Simulation summary

r2SCAN+rVV10 predicts that a Pt3Ge2(100)/BaNiF6(10-10) junction has a minimum atom–atom distance between film and substrate of 1.82 angstrom and a dipole-induced potential shift at the interface of -2.10 eV.

r2SCAN+rVV10 gives an Ag(111)/SrZnO2(001) junction a minimum atom–atom distance between film and substrate of 2.27 angstrom and a dipole-induced potential shift at the interface of 0.954 eV.

r2SCAN+rVV10 gives an YCu5(0001)/LaNi2(111) junction a minimum atom–atom distance between film and substrate of 2.43 angstrom and a work function difference (film minus the substrate) of 1.15 eV.

r2SCAN+rVV10 gives Im-3m W(100) on Ia-3 Mg3P2(110) a minimum atom–atom distance between film and substrate of 2.43 angstrom and a dipole-induced potential shift at the interface of 0.256 eV.

r2SCAN+rVV10 predicts that I4/mmm WSi2(101) on P63/mmc MoTe2(0001) has a minimum atom–atom distance between film and substrate of 2.72 angstrom and a dipole-induced potential shift at the interface of 0.761 eV.

r2SCAN+rVV10 predicts that Fd-3m C(111) on R-3m CuGaO2(01-12) has a minimum atom–atom distance between film and substrate of 1.42 angstrom.

r2SCAN+rVV10 gives I4/mmm In(101) on P4mm PbTiO3(100) a minimum atom–atom distance between film and substrate of 2.44 angstrom and a dipole-induced potential shift at the interface of 0.336 eV.

r2SCAN+rVV10 predicts that Fd-3m C(111) on R-3 NiTiO3(0001) has a minimum atom–atom distance between film and substrate of 1.98 angstrom.

r2SCAN+rVV10 predicts that Fm-3m Au(100) on I-42d AgAlSe2(101), fit 4 has a minimum atom–atom distance between film and substrate of 2.56 angstrom and a dipole-induced potential shift at the interface of 0.189 eV.

r2SCAN+rVV10 gives an YPt3(100)/AgIn5Se8(001) junction a minimum atom–atom distance between film and substrate of 2.41 angstrom and a dipole-induced potential shift at the interface of -1.50 eV.

r2SCAN+rVV10 predicts that an Ag(110)/MoO3(100) junction has a minimum atom–atom distance between film and substrate of 2.17 angstrom and a dipole-induced potential shift at the interface of -2.42 eV.

r2SCAN+rVV10 predicts that a ZrB12(110)/MgO(100) junction has a minimum atom–atom distance between film and substrate of 1.52 angstrom and a dipole-induced potential shift at the interface of 3.37 eV.

r2SCAN+rVV10 predicts that a Bi3Se4(0001)/AlSb(111)B junction has a minimum atom–atom distance between film and substrate of 2.36 angstrom and a dipole-induced potential shift at the interface of 0.293 eV.

r2SCAN+rVV10 gives Cmce CoGe2(110) on P6/mmm Li3N(11-20), fit 2 a minimum atom–atom distance between film and substrate of 1.81 angstrom and a dipole-induced potential shift at the interface of 3.04 eV.

r2SCAN+rVV10 gives a Ta(110)/RbDyO2(0001) junction a minimum atom–atom distance between film and substrate of 3.85 angstrom and a dipole-induced potential shift at the interface of 3.43 eV.

r2SCAN+rVV10 gives an Ag(111)/Sr2Sn(001) junction, fit 4 a minimum atom–atom distance between film and substrate of 2.86 angstrom and a dipole-induced potential shift at the interface of 1.99 eV.

r2SCAN+rVV10 gives a Pd(100)/HfPdSn(100) junction a minimum atom–atom distance between film and substrate of 2.57 angstrom and a dipole-induced potential shift at the interface of 0.949 eV.

r2SCAN+rVV10 gives a Ni3Sn4(20-1)/Ag2SeO4(111) junction a minimum atom–atom distance between film and substrate of 2.10 angstrom and a dipole-induced potential shift at the interface of -0.406 eV.

r2SCAN+rVV10 gives R-3m Sb(0001) on C2/m NiPS3(001) a minimum atom–atom distance between film and substrate of 3.54 angstrom and a dipole-induced potential shift at the interface of -0.457 eV.

r2SCAN+rVV10 predicts that a Ru(0001)/InS(010) junction has a minimum atom–atom distance between film and substrate of 2.31 angstrom and a dipole-induced potential shift at the interface of -0.112 eV.

r2SCAN+rVV10 gives a V3Ge(111)/Nd2O3(0001) junction a minimum atom–atom distance between film and substrate of 1.90 angstrom and a dipole-induced potential shift at the interface of 1.21 eV.

r2SCAN+rVV10 gives a NiAl(110)/MnO(100) junction a minimum atom–atom distance between film and substrate of 1.88 angstrom and a dipole-induced potential shift at the interface of 1.47 eV.

r2SCAN+rVV10 predicts that a Rh(111)/CaMg2Sb2(0001) junction has a minimum atom–atom distance between film and substrate of 2.61 angstrom and a dipole-induced potential shift at the interface of 2.19 eV.

r2SCAN+rVV10 predicts that a Co2MnGe(111)/BaMg2As2(0001) junction has a minimum atom–atom distance between film and substrate of 2.35 angstrom and a dipole-induced potential shift at the interface of 0.968 eV.